First-principles data

| Compound | Space group | System | Method | Remark | Net spin moment of the cell [μB] | Largest spin moment on one atom [μB] |
|---|---|---|---|---|---|---|
| ordered In0.75Ga0.25Se0.75S0.25 | #156 | Si incorporated on the Ga sublattice, on 1 of 4 sublattice sites | LDA | doubtful | 0.000 | 0.000 |
| ordered Mg0.5CdZn0.5SO | #38 | P incorporated on the S sublattice (next to 2 Zn), on 1 of 8 sublattice sites | r2SCAN | - | 1 | 0.253 |
| beta-manganese dioxide | - | neutral O self-interstitial, 24-site supercell | HSE06 | - | 0.000 | 2.547 |
| sodium borohydride (NaBH4) | #137 | neutral Na vacancy defect, 24-site supercell | LDA | - | 1 | 0.206 |
| GaIn5Se6 | - | neutral Ga antisite on the Se site (site 5 of 6) in a sheet, 36-site supercell | PBEsol | - | 1 | 0.120 |
| ordered ZnSi0.5Ge0.5As2 | #82 | Bi incorporated on the Ge sublattice, on 1 of 4 sublattice sites | r2SCAN+rVV10 | doubtful | 0.111 | 0.009 |
| BiGa2Se4 | #126 | neutral Ga vacancy defect (site 1 of 2), 28-site supercell | PBE0 | doubtful: the cell's symmetry or starting geometry may have kept it from a lower structure | 0.497 | 0.060 |
| NaSr2LaTi4O12 | P-42m | neutral Ti-on-Sr antisite (20-fold site), 40-atom cell | PBEsol | doubtful: the moment doesn't fit the electron count, so bands are partly filled on this k-mesh | 1.395 | 0.409 |